PET-OMat-S (machine-learned potential) run on CoPt3Al4 (R3), at 1.5 GPa finished: lowest optical phonon at the zone centre (negative if imaginary) = 94.22 cm⁻¹
r2SCAN run on RhTa (P4/mmm) finished: volume = 15.6 Å³ per atom
PET-OMat-S (machine-learned potential) run on Ag5AuHf6 (Cmm2) finished: volume = 19.6 Å³ per atom
N12 run on As2BaCu (R-3m) finished: density of states within about 0.2 eV of the Fermi level = 0.594 states/eV per atom
PBEsol run on ClCsHORb (P1) finished: static dielectric constant = 8.4
PBEsol run on Lu2TaNbSe8 (C2) finished: density of states within about 0.4 eV of the Fermi level = 0.151 states/eV per atom
HSE06 run on Ag2HfIr (P4/mmm) finished: density of states within about 0.2 eV of the Fermi level = 0.579 states/eV per atom, mean Fermi velocity = 4.505 10⁵ m/s
PBEsol run on GaMoTa (I4mm) finished: formation energy = -0.19 eV per atom
MEAM (force field) run on fct CoPt, +1% uniaxial strain parallel to [001] finished: energy relative to the unstrained cell = 0.605 meV/atom, uniaxial stress, positive in tension = 1.446 GPa
HSE06+BSE run on O5PTa (P4/nmm) finished: binding energy of the lowest direct exciton = 1.529 eV, energy of the lowest bright exciton = 5.130 eV, refractive index at 589 nm with excitons = 1.963
HSE06 run on BaCdOSe (P63mc), +0.75% (0001) biaxial strain finished: calculated band gap = 2.60 eV
HSE06 run on Al2B3N5 (I-4m2), under 5 GPa finished: volume = 7.4 Å³ per atom